Simulation summary

Ca₄In₂N (calcium indium nitride) [No. 141], (101) face, outermost layer Ca, subsurface CaN, Ca and In by r2SCAN -> tensile surface stress averaged over directions 0.7 N/m
ZnRh₂O₄ (zinc rhodium oxide) [No. 227], aluminum replacing zinc, in the growth limit that most favours this defect by r²SCAN with HSE06 band edges (remark: further charges may be stable) -> formation energy with Fermi level in mid gap 1.17 eV
LaSiP3 [P21/c] by r2SCAN -> nearest neighbours (P–P) 2.19 Å, nearest neighbours (Si–P) 2.19 Å, nearest neighbours (La–P) 3.01 Å
HgCdS2 [Pna21], Co on Cd's site by r²SCAN+rVV10 with HSE06 band edges -> unpaired electrons (charge +1) 4, unpaired electrons (charge 0) 3
CsOH [No. 62], fluorine replacing oxygen, in the growth limit that most favours this defect by r²SCAN with HSE06 band edges (remark: further charges may be stable) -> formation energy with Fermi level at valence band top (charge +1) -2.50 eV, formation energy with Fermi level at valence band top (charge -1) 5.69 eV
monoclinic HfO₂, sulfur replacing oxygen complexed with the oxygen vacancy by r2SCAN (remark: a level of S_O–v_O may be missing) -> metastable transition level above valence band (+5/+4) -0.52 eV, metastable transition level above valence band (+4/+3) 1.25 eV, metastable transition level above valence band (+3/+2) 0.39 eV, metastable transition level above valence band (0/-1) 4.52 eV, metastable transition level above valence band (-1/-2) 4.54 eV
chalcopyrite AgInS2 [I-42d], Ag on In's site by HSE06 -> zero phonon line (hole capture at charge -2) 0.98 eV, relaxation energy (hole capture at charge -2) 0.15 eV, emission peak if radiative (hole capture at charge -2) 0.83 eV, emission width at 300 K (hole capture at charge -2) 0.21 eV
TbSF [No. 129], antisite fluorine on the sulfur sublattice by r²SCAN with HSE06 band edges (remark: 4f levels left out) -> transition level above valence band (+1/0) 2.15 eV, transition level below conduction band (+1/0) 0.02 eV